First-principles data

With SevenNet-0 (machine-learned potential), we obtain for Ti2AlO5(001) (space group Cmcm, no. 63) (14.5 Å thin film) a surface energy of 0.86 J/m².
With EAM (force field), we obtain for the (11-20) surface of Pt2NiAg (space group R-3m) (4.1 Å film) a surface energy of 2.29 J/m².
Calculations on the (100) surface of BaZn2Sb2 (space group P4/nmm) (5.0 Å film) with DFT-r2SCAN yield a surface energy of 0.43 J/m².
Calculations on HfZrN2O(100) (space group I4mm, no. 107) (4.0 Å thin film) with TM (remark: doubtful: it includes the strain energy of another functional's geometry) yield a surface energy of 1.13 J/m².
With HSE12, we obtain for the (11-20) surface of RbLiSnF6 (space group P312) (8.1 Å film) (remark: doubtful: it includes the strain energy of another functional's geometry) a surface energy of 0.68 J/m².
With HSE12s, we obtain for AuCoO2(11-20) (space group R-3m, no. 166) (10.0 Å thin film) (remark: doubtful: it includes the strain energy of another functional's geometry) a surface energy of 0.99 J/m².
Calculations on Hf4Ru5Sn(101) (space group P4/mmm, no. 123) (9.5 Å thin film) with r2SCAN+SOC (remark: doubtful: it includes the strain energy of another functional's geometry) yield a surface energy of 2.82 J/m².
With DFT-HSE06, we obtain for the (100) surface of Sc5Bi4Se (space group I4/mmm) (8.3 Å film) (remark: doubtful: it includes the strain energy of another functional's geometry) a surface energy of 0.91 J/m².
Calculations on AgSn4Se5(110) (space group I4/m, no. 87) (13.0 Å thin film) with PBEsol+D3 (remark: doubtful: it includes the strain energy of another functional's geometry) yield a surface energy of 0.60 J/m².
Calculations on Ga2Al2NP3(11-20) (space group R3m, no. 160) (9.2 Å thin film) with SevenNet-0+D3(BJ) (machine-learned potential) yield a surface energy of 0.73 J/m².
Calculations on Nb2CrRuN2(110) (space group P4mm, no. 99) (6.4 Å thin film) with DFT-HSE06 (remark: doubtful: it includes the strain energy of another functional's geometry) yield a surface energy of 2.24 J/m².
Calculations on RbKCl2(110) (space group Fm-3m, no. 225) (10.8 Å thin film) with DFT-HSE06 yield a surface energy of 0.18 J/m².